Simulation summary

Crystal	Space group	Functional	Result
LuZnGaO4	R3m	r2SCAN	shear modulus 66 GPa; Young's modulus 176 GPa
rock salt-derived Mg2NbN3	C2/m, no. 12	DD-r2SCANH with spin-orbit coupling	calculated band gap 1.89 eV